HSE gives CuSn₂GaO₄(100) surface (space group C2/m, No. 12) (slab thickness = 16.9 Å) an ionization energy of 4.97 eV.